Calculated properties

With r2SCAN+rVV10, we obtain for Ba3ZnIn (space group Cmcm) a zinc electric field gradient (V_zz) of -0.43 ×10²¹ V/m², a η of the EFG at Zn of 0.61, a Zn quadrupolar coupling constant C_Q (absolute value) of 1.27 MHz, a highest NQR transition frequency for Zn of 0.358 MHz, an indium electric field gradient (V_zz) of 1.62 ×10²¹ V/m² and a η of the EFG at In of 0.17.